First-principles data

ordered GaTe0.5S0.5, freestanding sheet by HISS -> electron affinity 3.86 eV